DFT results

DFT (PBEsol) run on triclinic Ga2Cs2Br3Cl3 (P1, triclinic) finished: GH = 2.80 GPa, E_VRH = 7.50 GPa, highest Gamma-point phonon wavenumber of the calculated cell = 344.3 cm⁻¹, Hill-averaged Poisson ratio = 0.341, longitudinal sound speed in the polycrystalline material = 1.842 km s⁻¹, transverse elastic wave velocity in the polycrystal = 0.904 km s⁻¹
DFT-LDA run on trigonal Pb6S5Se (P-3m1, trigonal) finished: GH = 36.07 GPa, E_VRH = 91.04 GPa, elastic stiffness constant C11 = 109.4 GPa, elastic stiffness constant C12 = 31.96 GPa, elastic stiffness constant C13 = 49.58 GPa, elastic stiffness constant C33 = 92.09 GPa